{"formula": "CrB-type YGe", "sg": "Cmcm, No. 63", "xc": "r2SCAN, from the optical spectrum", "Drude plasma energy ħω_p [eV]": 3.86}
{"formula": "Y4CBi2", "sg": "I4/mmm, No. 139", "xc": "r2SCAN+rVV10, from the optical spectrum", "Drude plasma energy ħω_p [eV]": 3.03}
{"formula": "Pt7Sb", "sg": "Fm-3m", "xc": "r2SCAN, from the optical spectrum", "Drude plasma energy ħω_p [eV]": 3.75}
{"formula": "UNiIr2", "sg": "P4/mmm", "case": "wavelength: 633, thickness: 10", "xc": "r2SCAN, from the optical spectrum", "Drude plasma energy ħω_p [eV]": 3.30}
{"formula": "Sc4AsSe2", "sg": "Cmcm", "xc": "r2SCAN, from the optical spectrum", "Drude plasma energy ħω_p [eV]": 2.13}
{"formula": "Mn3Pd7", "sg": "C2/m, No. 12", "xc": "r2SCAN+rVV10, from the optical spectrum", "Drude plasma energy ħω_p [eV]": 3.36}
{"formula": "Li6Sr5", "sg": "Cmmm, No. 65", "xc": "r2SCAN, from the optical spectrum", "Drude plasma energy ħω_p [eV]": 3.85}
{"formula": "RhIr2Te6", "sg": "C2/m", "xc": "r2SCAN, from the optical spectrum", "Drude plasma energy ħω_p [eV]": 2.31}